Computed values

dissociative ionization of gaseous SnF2Cl2 into SnFCl2 + F⁺ + 2 e⁻ by electron impact | ωB97M-V//ωB97X-D3(BJ) (remark: not checked against measurements) | thermodynamic threshold energy at 0 K 22.02 eV
gas-phase dissociative ionization e⁻ + TeMe(SiH3) → TeMe⁺ + SiH3 + 2 e⁻ | PBE0-D3(BJ)//ωB97X-D3(BJ) (remark: not checked against measurements) | thermodynamic threshold energy at 0 K 10.91 eV
the gas-phase dissociative ionization e⁻ + PbBr2 → PbBr⁺ + Br + 2 e⁻ | ωB97M-V//ωB97X-D3(BJ) (remark: not checked against measurements) | thermodynamic threshold energy at 0 K 10.12 eV
dissociative ionization of gaseous GeH(OH) into Ge(OH) + H⁺ + 2 e⁻ by electron impact | PBE0-D3(BJ)//ωB97X-D3(BJ) (remark: not checked against measurements) | thermodynamic threshold energy at 0 K 16.39 eV
polar dissociation of an isolated In(SiH3)2 molecule to In(SiH3)⁺ and SiH3⁻ by electron impact | CCSD(T)//ωB97X-D3(BJ) (remark: not checked against measurements) | thermodynamic threshold energy at 0 K 7.00 eV
gas-phase dissociative electron attachment e⁻ + SiCl2(NHMe2) → SiCl2⁻ + HNMe2 | PBE0-D3(BJ)//ωB97X-D3(BJ) (remark: not checked against measurements) | thermodynamic threshold energy at 0 K -0.05 eV
gas-phase DEA reaction PbOCl2 + e⁻ → PbOCl + Cl⁻ | CCSD(T)//ωB97X-D3(BJ) (remark: not checked against measurements) | thermodynamic threshold energy at 0 K -1.78 eV
H-atom loss on electron ionization of gaseous ReO2H (products: ReO2⁺ + H + 2 e⁻) | B2GP-PLYP-D3(BJ)//ωB97X-D3(BJ) (remark: not checked against measurements; a ground state's spin is unsure) | thermodynamic threshold energy at 0 K 12.22 eV
I-atom loss on electron ionization of gaseous HfI2 (products: HfI⁺ + I + 2 e⁻) | PBE0-D3(BJ)//ωB97X-D3(BJ) (remark: not checked against measurements; includes a large, rough spin-orbit shift) | thermodynamic threshold energy at 0 K 10.60 eV
dissociative ionization of gaseous SiF3(OCH2CF3) into SiF2(OCH2CF3) + F⁺ + 2 e⁻ by electron impact | B2GP-PLYP-D3(BJ)//ωB97X-D3(BJ) (remark: not checked against measurements) | thermodynamic threshold energy at 0 K 24.31 eV
the gas-phase dissociative ionization e⁻ + ZrCp2Me → ZrCp2⁺ + CH3 + 2 e⁻ | ωB97M-V//ωB97X-D3(BJ) (remark: not checked against measurements) | thermodynamic threshold energy at 0 K 8.16 eV
the gas-phase dissociative electron attachment e⁻ + Ti(SiH3)4 → Ti(SiH3)3 + SiH3⁻ | PBE0-D3(BJ)//ωB97X-D3(BJ) (remark: not checked against measurements) | thermodynamic threshold energy at 0 K 0.33 eV